{"formula": "TiSi2", "sg": "Fddd", "case": "randomly placed Pd atoms on Ti sites, 2.9 per 100 lattice sites, or 9% of the Ti sites, atoms at rest, averaged over directions", "xc": "PBEsol + Kubo-Greenwood", "ρ0 [uOhm cm]": 122, "specific residual resistivity of the defects ρ0/c [μΩ cm per % of sites]": 43}
{"formula": "Si2H6* → SiH3SiH2* + H* on NiSi2(111), Si-terminated, 5.2 CH2CHCH2 nm⁻² precoverage", "case": "1.15 nm² cell", "xc": "optB88-vdW//rev-vdW-DF2", "remark": "the same calculation in rev-vdW-DF2 missed its lab check on clean surfaces' barriers; the surface itself rearranges; the layer rearranges into a higher form than its reference, and a lower one may exist; the layer has a lower arrangement that the search missed; counts from the reactant's rearranged layer; the search may have missed a lower arrangement of the layer", "transition-state energy relative to the separately adsorbed products [eV]": 1.81}
{"formula": "ordered Hf0.5Zr0.5O2", "sg": "Cmmm", "case": "substitutional platinum impurity at the zirconium site", "xc": "HSE06", "remark": "a charge may not be stable", "zero-phonon line for hole capture in charge state -1 [eV]": 3.34, "E_rel (h⁺ capture at q = -1) [eV]": 1.67, "mean phonon energy ħω for hole capture at q = -1 [meV]": 59, "lower bound on the HR factor for hole capture at charge -1": 28.2, "classical hole capture barrier (q = -1) [eV]": 0.42, "photoluminescence peak energy for radiative recombination of a valence-band hole with the defect in charge state -1 [eV]": 1.67}
{"formula": "AlN", "case": "substitutional sulfur impurity at the nitrogen site complexed with a substitutional carbon impurity at the nitrogen site, charge 0, atom: C with 4 Al at 1.87 to 1.89 Å, part of the defect", "xc": "r2SCAN ΔSCF", "remark": "such values missed their lab check", "C 1s core-level binding energy shift relative to substitutional C on the N site in charge state -1 [eV]": 0.58, "initial-state C 1s binding-energy shift with respect to the C_N defect with charge -1 [eV]": 0.59, "final-state screening term in ΔEB(C 1s) relative to C_N(q = -1) [eV]": -0.01}
{"formula": "α-Al2O3", "sg": "R-3c", "case": "Ga on Al's site next to Si on Al's site, charge +1, atom: Si with 6 O at 1.75 to 1.88 Å, part of the defect", "xc": "PBEsol ΔSCF on r2SCAN geometries", "remark": "such values missed their lab check; the frozen core may make Si's shifts 10 to 20% too large", "Si 2p core-level binding energy shift relative to substitutional Si on the Al site in charge state +1 [eV]": -0.06}
{"formula": "Ru(0001) with one hcp-bound O atom per four top-layer Ru atoms (2×2 periodicity)", "case": "Cl atom (in Cl3Si; bonded to Si; Cl-Si 2.05 Å) of the adsorbed product of the step Si2Cl6 → SiCl3* + SiCl3* (SiCl3 = trichlorosilyl), coverage 0.99 per nm²", "xc": "RPBE ΔSCF on r2SCAN+rVV10 geometries", "remark": "not checked against measurements; the product may have lower forms", "BE(Cl 2p3/2) + Φ(adsorbate-free surface) − BE(Cl 2p3/2, Cl bonded to Si in Si2Cl6 gas) [eV]": -1.95}
{"formula": "bare anatase TiO2(101)", "case": "C atom (in CH3; bonded to 3 H, and to Ti of the surface; one of 2 alike) of the adsorbed product of the step AlMe2* → AlMe* + Me* (earlier: AlMe3 monomer dissociates at its bond to Me), coverage 0.86 per nm²", "xc": "r2SCAN ΔSCF on r2SCAN+rVV10 geometries", "remark": "its lab check passed, but had no case like this; the product may have lower forms", "binding energy Eb of the carbon 1s level with respect to the vacuum level of the surface without adsorbates (calibrated to one measured line) [eV]": 287.94}
{"formula": "In dangling bond (backed by two As and two O) near the Al2O3/In-terminated InAs(001) interface", "case": "1.0 Å into the InAs from interface 1, the upper cation-terminated (001) face of InAs against Al2O3, total charge 0, reaction: In• + NH3 → In-NH2 + H", "xc": "RPBE", "remark": "one path at one site in one model; an end point may not be fully relaxed; may include a change elsewhere in the stack; the released atom ends up bonded, not free; not checked against measurements", "energy of the transition state relative to the final state [eV]": 0.83}